Calculated properties

Mg1 Pt7 in Fm-3m, no. 225
functional: r2SCAN
electric field gradient Vzz at Mg: 0.00 ×10²¹ V/m²

ZrIrGe in Pnma
functional: r2SCAN
electric field gradient Vzz at Zr: -4.54 ×10²¹ V/m²
electric field gradient asymmetry η at the zirconium nucleus: 0.20
Zr NQCC (absolute value): 19.3 MHz
highest NQR transition frequency for Zr: 5.75 MHz
electric field gradient Vzz at Ge: 0.95 ×10²¹ V/m²
electric field gradient asymmetry η at the germanium nucleus: 0.74

Mn2 Si3 Zr3 in Cmcm, no. 63
functional: r2SCAN
electric field gradient Vzz at Mn: -1.50 ×10²¹ V/m²
electric field gradient asymmetry η at the manganese nucleus: 0.49
Mn NQCC (absolute value): 12.0 MHz
highest NQR transition frequency for Mn: 3.45 MHz

In2 Rh1 Sc1 in I4/mmm, no. 139
functional: r2SCAN
electric field gradient Vzz at Sc: 0.27 ×10²¹ V/m²
electric field gradient asymmetry η at the scandium nucleus: 0.00
Sc NQCC (absolute value): 1.43 MHz
highest NQR transition frequency for Sc: 0.306 MHz
electric field gradient Vzz at Rh: -0.85 ×10²¹ V/m²
electric field gradient asymmetry η at the rhodium nucleus: 0.00

Mg5 Mn1 Se6 in C2/m, no. 12
functional: r2SCAN
electric field gradient Vzz at Mn: -0.018 ×10²¹ V/m²
electric field gradient asymmetry η at the manganese nucleus: 0.33
Mn NQCC (absolute value): 0.147 MHz
highest NQR transition frequency for Mn: 0.043 MHz

Cl1 Cu1 S2 in P2₁/c, no. 14
functional: r2SCAN+rVV10
electric field gradient Vzz at Cu: 5.57 ×10²¹ V/m²
electric field gradient asymmetry η at the copper nucleus: 0.48
Cu NQCC (absolute value): 29.6 MHz
highest NQR transition frequency for Cu: 15.4 MHz
electric field gradient Vzz at Cl: -8.30 ×10²¹ V/m²
electric field gradient asymmetry η at the chlorine nucleus: 0.77

Mn2PtAu6 in C2/m
functional: r2SCAN
electric field gradient Vzz at Mn: -1.22 ×10²¹ V/m²
electric field gradient asymmetry η at the manganese nucleus: 0.76
Mn NQCC (absolute value): 9.74 MHz
highest NQR transition frequency for Mn: 2.68 MHz

C₂₂H₂₇Cl₂NSn in C2, no. 5
functional: r2SCAN+rVV10
electric field gradient Vzz at N: 0.26 ×10²¹ V/m²
electric field gradient asymmetry η at the nitrogen nucleus: 0.33
N NQCC (absolute value): 0.127 MHz
highest NQR transition frequency for N: 0.106 MHz
electric field gradient Vzz at Sn: 39.5 ×10²¹ V/m²
electric field gradient asymmetry η at the tin nucleus: 0.07

Bi1 Sc2 Sn3 in I4₁/amd, no. 141
functional: r2SCAN
electric field gradient Vzz at Sc: -0.14 ×10²¹ V/m²
electric field gradient asymmetry η at the scandium nucleus: 0.49
Sc NQCC (absolute value): 0.739 MHz
highest NQR transition frequency for Sc: 0.154 MHz
electric field gradient Vzz at Bi: -36.6 ×10²¹ V/m²
electric field gradient asymmetry η at the bismuth nucleus: 0.00

Mg14CoFeO16 in Pmmm
functional: r2SCAN+U
electric field gradient Vzz at Co: 10.8 ×10²¹ V/m²
electric field gradient asymmetry η at the cobalt nucleus: 0.27
Co NQCC (absolute value): 110 MHz
highest NQR transition frequency for Co: 23.3 MHz
electric field gradient Vzz at Fe: 19.0 ×10²¹ V/m²
electric field gradient asymmetry η at the iron nucleus: 0.02

Rh4Zn3Ge in P4/mmm
functional: r2SCAN
electric field gradient Vzz at Rh: 2.67 ×10²¹ V/m²
electric field gradient asymmetry η at the rhodium nucleus: 0.86
electric field gradient Vzz at Ge: 0.58 ×10²¹ V/m²
electric field gradient asymmetry η at the germanium nucleus: 0.00
Ge NQCC (absolute value): 2.73 MHz
highest NQR transition frequency for Ge: 0.456 MHz

Ba2 H6 Mn1 O6 in P2₁/c, no. 14
functional: r2SCAN+U
electric field gradient Vzz at Ba: 4.90 ×10²¹ V/m²
electric field gradient asymmetry η at the barium nucleus: 0.71
Ba NQCC (absolute value): 28.0 MHz
highest NQR transition frequency for Ba: 15.1 MHz
electric field gradient Vzz at Mn: 5.60 ×10²¹ V/m²
electric field gradient asymmetry η at the manganese nucleus: 0.40

Ti4Cr2Ge3C3 in C2/c
functional: r2SCAN
electric field gradient Vzz at Cr: 0.84 ×10²¹ V/m²
electric field gradient asymmetry η at the chromium nucleus: 0.16
Cr NQCC (absolute value): 3.05 MHz
highest NQR transition frequency for Cr: 1.53 MHz

Co1 Nb1 Ti4 in C2/m, no. 12
functional: r2SCAN
electric field gradient Vzz at Nb: 4.40 ×10²¹ V/m²
electric field gradient asymmetry η at the niobium nucleus: 0.15
Nb NQCC (absolute value): 34.1 MHz
highest NQR transition frequency for Nb: 5.67 MHz
electric field gradient Vzz at Co: 1.85 ×10²¹ V/m²
electric field gradient asymmetry η at the cobalt nucleus: 0.71

HgCd3As2Br2 in Pmma
functional: r2SCAN+rVV10
electric field gradient Vzz at As: 4.84 ×10²¹ V/m²
electric field gradient asymmetry η at the arsenic nucleus: 0.15
As NQCC (absolute value): 36.4 MHz
highest NQR transition frequency for As: 18.3 MHz

Cl6 Hf1 K1 Tl1 in P-31c, no. 163
functional: r2SCAN+rVV10
electric field gradient Vzz at Hf: 0.92 ×10²¹ V/m²
electric field gradient asymmetry η at the hafnium nucleus: 0.00
Hf NQCC (absolute value): 74.7 MHz
highest NQR transition frequency for Hf: 16.0 MHz
electric field gradient Vzz at Cl: 6.85 ×10²¹ V/m²
electric field gradient asymmetry η at the chlorine nucleus: 0.30

In2 Ir1 La8 in C2/m, no. 12
functional: r2SCAN
electric field gradient Vzz at In: -6.15 ×10²¹ V/m²
electric field gradient asymmetry η at the indium nucleus: 0.84
In NQCC (absolute value): 115 MHz
highest NQR transition frequency for In: 18.0 MHz

C1 Ce6 Mg23 in Fm-3m, no. 225
functional: r2SCAN
electric field gradient Vzz at C: 0.00 ×10²¹ V/m²

Ti4ZnAl5 in P4/m
functional: r2SCAN
electric field gradient Vzz at Ti: -2.95 ×10²¹ V/m²
electric field gradient asymmetry η at the titanium nucleus: 0.78
Ti NQCC (absolute value): 17.6 MHz
highest NQR transition frequency for Ti: 3.52 MHz
electric field gradient Vzz at Zn: 3.11 ×10²¹ V/m²
electric field gradient asymmetry η at the zinc nucleus: 0.00

Mg4CrRh5 in P4/mmm
functional: r2SCAN
electric field gradient Vzz at Cr: -1.09 ×10²¹ V/m²
electric field gradient asymmetry η at the chromium nucleus: 0.33
Cr NQCC (absolute value): 3.94 MHz
highest NQR transition frequency for Cr: 2.01 MHz

Cd2 Cl2 P1 in P2₁/c, no. 14
functional: r2SCAN
electric field gradient Vzz at P: 6.85 ×10²¹ V/m²
electric field gradient asymmetry η at the phosphorus nucleus: 0.29

P1 Te2 Ti2 in R-3m, no. 166
functional: r2SCAN+rVV10
electric field gradient Vzz at Ti: -1.49 ×10²¹ V/m²
electric field gradient asymmetry η at the titanium nucleus: 0.00
Ti NQCC (absolute value): 8.89 MHz
highest NQR transition frequency for Ti: 1.91 MHz
electric field gradient Vzz at P: -0.32 ×10²¹ V/m²
electric field gradient asymmetry η at the phosphorus nucleus: 0.00

Ba1 Ca1 Cl6 Tl2 in P2₁/c, no. 14
functional: r2SCAN+rVV10
electric field gradient Vzz at Tl: 4.55 ×10²¹ V/m²
electric field gradient asymmetry η at the thallium nucleus: 0.81
electric field gradient Vzz at Ba: 4.07 ×10²¹ V/m²
electric field gradient asymmetry η at the barium nucleus: 0.70
Ba NQCC (absolute value): 23.2 MHz
highest NQR transition frequency for Ba: 12.5 MHz

Pd6 Pt2 V1 in Fmmm, no. 69
functional: r2SCAN
electric field gradient Vzz at V: 1.46 ×10²¹ V/m²
electric field gradient asymmetry η at the vanadium nucleus: 0.80
V NQCC (absolute value): 1.84 MHz
highest NQR transition frequency for V: 0.367 MHz

RbTl3Pa2Se6 in C2/m
functional: r2SCAN+rVV10
electric field gradient Vzz at Rb: 5.88 ×10²¹ V/m²
electric field gradient asymmetry η at the rubidium nucleus: 0.81
Rb NQCC (absolute value): 19.0 MHz
highest NQR transition frequency for Rb: 10.5 MHz

BaPdIn2 in Cmcm
functional: r2SCAN
electric field gradient Vzz at Ba: 9.93 ×10²¹ V/m²
electric field gradient asymmetry η at the barium nucleus: 0.56
Ba NQCC (absolute value): 56.6 MHz
highest NQR transition frequency for Ba: 29.8 MHz
electric field gradient Vzz at Pd: 7.67 ×10²¹ V/m²
electric field gradient asymmetry η at the palladium nucleus: 0.17

B1 O4 V1 in I-4, no. 82
functional: r2SCAN
electric field gradient Vzz at V: -1.33 ×10²¹ V/m²
electric field gradient asymmetry η at the vanadium nucleus: 0.00
V NQCC (absolute value): 1.67 MHz
highest NQR transition frequency for V: 0.359 MHz
electric field gradient Vzz at B: -0.035 ×10²¹ V/m²
electric field gradient asymmetry η at the boron nucleus: 0.00

Au1 Ge1 Y1 in P6₃mc, no. 186
functional: r2SCAN
electric field gradient Vzz at Y: 0.17 ×10²¹ V/m²
electric field gradient asymmetry η at the yttrium nucleus: 0.00
electric field gradient Vzz at Ge: 3.21 ×10²¹ V/m²
electric field gradient asymmetry η at the germanium nucleus: 0.00
Ge NQCC (absolute value): 15.2 MHz
highest NQR transition frequency for Ge: 2.53 MHz

Au1 Nb6 Pd1 in Cmmm, no. 65
functional: r2SCAN
electric field gradient Vzz at Pd: 2.82 ×10²¹ V/m²
electric field gradient asymmetry η at the palladium nucleus: 0.12
Pd NQCC (absolute value): 45.0 MHz
highest NQR transition frequency for Pd: 13.4 MHz

K2 O1 Sb2 Sc2 in I4/mmm, no. 139
functional: r2SCAN+rVV10
electric field gradient Vzz at O: -2.67 ×10²¹ V/m²
electric field gradient asymmetry η at the oxygen nucleus: 0.00
O NQCC (absolute value): 1.65 MHz
highest NQR transition frequency for O: 0.496 MHz

V4Re in R-3m
functional: r2SCAN
electric field gradient Vzz at Re: -3.29 ×10²¹ V/m²
electric field gradient asymmetry η at the rhenium nucleus: 0.00
Re NQCC (absolute value): 154 MHz
highest NQR transition frequency for Re: 46.3 MHz

Ca2 Eu1 O6 Ta1 in Pc, no. 7
functional: r2SCAN
electric field gradient Vzz at Ta: -7.43 ×10²¹ V/m²
electric field gradient asymmetry η at the tantalum nucleus: 0.95
Ta NQCC (absolute value): 569 MHz
highest NQR transition frequency for Ta: 110 MHz